AlPo2Tl (I4/mcm, #140), under biaxial strain of +4.5% in the (001) plane
functional: DFT-PBEsol
reflectance at 589 nm: 48.88 %
index of refraction at 589 nm: 4.920
Im(ñ) at 589 nm: 1.857
index of refraction at 193 nm: 0.935
Im(ñ) at 193 nm: 2.103

Ga5Ni2RhRu2 (R-3m, #166), uniaxial [0001] strain of +1%
functional: OFR2
reflectance at 589 nm: 47.64 %
index of refraction at 589 nm: 2.837
Im(ñ) at 589 nm: 2.637
index of refraction at 193 nm: 2.555
Im(ñ) at 193 nm: 2.384

AlBiO3 (C2/m), +2% biaxial strain in the (001) plane, other dimensions held
functional: HSE06+BSE
reflectance at 589 nm: 16.73 %
index of refraction at 589 nm: 2.384

B2V3 (P4/mbm, #127), +1.6% biaxial strain in (001), no Poisson relaxation
functional: DFT-r2SCAN
remark: doubtful: two programs disagree under PBEsol
reflectance at 589 nm: 53.32 %
Im(ñ) at 589 nm: 3.111
index of refraction at 193 nm: 1.605
Im(ñ) at 193 nm: 2.529

Ni2In-type F2Sr (P6_3/mmc, #194), P = 12 GPa
functional: HSE06+BSE
reflectance at 589 nm: 6.306 %
index of refraction at 589 nm: 1.671
index of refraction at 193 nm: 1.882
Im(ñ) at 193 nm: 0.000
observed: F2Sr (Fm-3m) at ambient pressure: refractive index 1.438 (at 538 nm)

Mo2N (I4_1/amd, #141), uniaxial [110] strain of +1.6%
functional: DFT-r2SCAN
reflectance at 589 nm: 57.25 %
index of refraction at 589 nm: 4.371
Im(ñ) at 589 nm: 3.471
index of refraction at 193 nm: 1.560
Im(ñ) at 193 nm: 2.492

CrMn3Ni2 (Amm2), +2.4% biaxial strain in the (001) plane
functional: DFT-PBEsol
reflectance at 589 nm: 72.39 %
index of refraction at 589 nm: 3.790
index of refraction at 193 nm: 0.989

Pb4GaTaO8 (Cmmm)
functional: HSE06+BSE
reflectance at 589 nm: 24.68 %
index of refraction at 589 nm: 2.974

Al2LaO6Sc (P-3m1, #164)
functional: G0W0+BSE
reflectance at 589 nm: 11.98 %
index of refraction at 589 nm: 2.059

IrSiTi (Pnma, #62), P = 10 GPa
functional: DFT-PBEsol
reflectance at 589 nm: 51.44 %
index of refraction at 589 nm: 3.666
Im(ñ) at 589 nm: 2.903
index of refraction at 193 nm: 1.978
Im(ñ) at 193 nm: 2.207

anatase O2Ti
functional: DFT-PBEsol
remark: doubtful: two programs disagree under PBEsol
reflectance at 589 nm: 22.16 %
Im(ñ) at 193 nm: 0.894

PbSn2Te4Zn (Pmm2, #25), P = 1.5 GPa
functional: DFT-PBEsol
reflectance at 589 nm: 68.17 %
Im(ñ) at 589 nm: 5.058
index of refraction at 193 nm: 1.236
Im(ñ) at 193 nm: 2.049

Cu3W (Pmmn, #59), lattice parameters set to TiCu3 values
functional: BEEF-vdW
reflectance at 589 nm: 57.74 %
index of refraction at 589 nm: 3.438
Im(ñ) at 589 nm: 3.584
index of refraction at 193 nm: 1.503
Im(ñ) at 193 nm: 2.092

HNiTe2 (Pmn21)
functional: BEEF-vdW
reflectance at 589 nm: 48.04 %
index of refraction at 589 nm: 1.965
index of refraction at 193 nm: 1.682
Im(ñ) at 193 nm: 1.606

AlB2-type B2Nb
functional: LAK
reflectance at 589 nm: 72.89 %
index of refraction at 589 nm: 1.988
Im(ñ) at 589 nm: 4.517
index of refraction at 193 nm: 2.448
Im(ñ) at 193 nm: 1.915

AlHfNiPd (P6_3mc, #186)
functional: DFT-PBEsol
reflectance at 589 nm: 41.02 %
index of refraction at 589 nm: 3.243
Im(ñ) at 589 nm: 1.998
index of refraction at 193 nm: 1.758
Im(ñ) at 193 nm: 2.022

Cr4NiGaC2 (P-6m2)
functional: DFT-r2SCAN
reflectance at 589 nm: 59.17 %
index of refraction at 589 nm: 3.335
index of refraction at 193 nm: 1.867
Im(ñ) at 193 nm: 2.933

Hf2Pd3Si4 (P-3m1, #164), lattice parameters set to Hf2Ni3Si4 values
functional: N12
reflectance at 589 nm: 46.15 %
index of refraction at 589 nm: 3.462
Im(ñ) at 589 nm: 2.410
index of refraction at 193 nm: 1.593
Im(ñ) at 193 nm: 1.977

Ag2Pt5Zr (I4/mmm, #139)
functional: DFT-r2SCAN
reflectance at 589 nm: 56.78 %
index of refraction at 589 nm: 3.821
Im(ñ) at 589 nm: 3.482
index of refraction at 193 nm: 1.343
Im(ñ) at 193 nm: 1.859

Si2Zr (Cmcm, #63), +2.25% strain along [100], no Poisson relaxation
functional: DFT-PBEsol
reflectance at 589 nm: 54.77 %
index of refraction at 589 nm: 4.429
Im(ñ) at 589 nm: 3.114
index of refraction at 193 nm: 1.464
Im(ñ) at 193 nm: 3.005
observed: unstrained Si2Zr (Cmcm): refractive index 3.544

HfTa4W5 (P4/mmm)
functional: v2-sregTM
reflectance at 589 nm: 48.77 %
index of refraction at 589 nm: 2.779
Im(ñ) at 589 nm: 2.724
index of refraction at 193 nm: 1.315
Im(ñ) at 193 nm: 3.277

Cd2Hg2S3Te (P4mm, #99)
functional: DFT (LDA)
reflectance at 589 nm: 34.31 %
index of refraction at 589 nm: 3.333
Im(ñ) at 589 nm: 1.233
index of refraction at 193 nm: 1.635
Im(ñ) at 193 nm: 1.703

Sb4GaN4As (I-4m2), on the lattice of In4GaN4As
functional: DFT-PBEsol
reflectance at 589 nm: 47.87 %
index of refraction at 589 nm: 2.711
Im(ñ) at 589 nm: 2.651
index of refraction at 193 nm: 1.739
Im(ñ) at 193 nm: 2.035

Pb2S3Se (Pmc2_1, #26)
functional: DFT-PBEsol
reflectance at 589 nm: 41.12 %
index of refraction at 589 nm: 4.041
Im(ñ) at 589 nm: 1.430
index of refraction at 193 nm: 1.335
Im(ñ) at 193 nm: 2.011

HgS7SeZn7 (P3m1, #156)
functional: DFT-HSE06
reflectance at 589 nm: 18.42 %
index of refraction at 589 nm: 2.502
Im(ñ) at 589 nm: 0.053
index of refraction at 193 nm: 2.935
Im(ñ) at 193 nm: 1.265

In5LaRe (P4/mmm, #123)
functional: DFT-r2SCAN
reflectance at 589 nm: 50.36 %
index of refraction at 589 nm: 3.596
Im(ñ) at 589 nm: 2.802
index of refraction at 193 nm: 1.078
Im(ñ) at 193 nm: 2.523

Mg2Y3 (P4/mmm, #123)
functional: DFT-r2SCAN
reflectance at 589 nm: 54.37 %
index of refraction at 589 nm: 2.696
Im(ñ) at 589 nm: 3.158
Im(ñ) at 193 nm: 2.053

BaO3Si (P2_12_12_1, #19), under biaxial strain of +2.4% in the (001) plane
functional: HSE06+BSE
reflectance at 589 nm: 7.689 %
index of refraction at 589 nm: 1.767
observed: unstrained BaO3Si (P212121): refractive index 1.67

Fe7Pt (P4/mmm, #123)
functional: OFR2
reflectance at 589 nm: 57.24 %
index of refraction at 589 nm: 3.034
Im(ñ) at 589 nm: 3.480
index of refraction at 193 nm: 1.359
Im(ñ) at 193 nm: 1.890

AuGeSb (F-43m), +3% uniaxial strain along [110], other dimensions held
functional: DFT-PBEsol
reflectance at 589 nm: 67.36 %
index of refraction at 589 nm: 2.891
Im(ñ) at 589 nm: 4.504
index of refraction at 193 nm: 0.728
Im(ñ) at 193 nm: 2.268

InMnPt6 (P4/mmm, #123), applied [110]–[001] shear of +5.4%
functional: DFT-PBEsol
reflectance at 589 nm: 62.98 %
index of refraction at 589 nm: 3.815
Im(ñ) at 589 nm: 4.247
index of refraction at 193 nm: 1.776
Im(ñ) at 193 nm: 1.729

CSc2 (P-3m1, #164), P = 16 GPa
functional: AM05
reflectance at 589 nm: 40.48 %
index of refraction at 589 nm: 2.582
Im(ñ) at 589 nm: 2.127
index of refraction at 193 nm: 1.780
Im(ñ) at 193 nm: 1.612